Computed values

Q: What does r²SCAN+rVV10 give for a free-standing (110) film of 8 cation layers cut from monoclinic (P21/c) ZrO2 (with 1 NH3 taken up on each face per 39 Å² cell) (remark: not checked against measurements; sensitive to the arrangement of H; the k-mesh can miss a band edge)?
A: The ionisation energy (mean of both faces) is 4.84 eV, the electron affinity (mean of both faces) is 0.62 eV and the calculated band gap (counting any surface states) is 4.22 eV.

Task: estimate the HSE06 on r²SCAN+rVV10 geometries result for a freestanding (100)-oriented antipolar Pbca Hf0.5Zr0.5O2 thin film with a thickness of 5 cation layers (clean slab, Hf and Zr on alternating planes, indexed to a 10.0 × 5.2 × 5.1 Å bulk cell) (remark: this method missed its lab check; the k-mesh can miss a band edge).
Answer: ionisation energy (from the bulk band edge, face with the higher vacuum level) 8.87 eV and ionisation energy (from the bulk band edge, face with the lower vacuum level) 8.58 eV